First-principles data

DFT-PBEsol run on (001) CuCo8 surface [I4/mmm, no. 139], 7.0 Å thick film finished: work function = 4.78 eV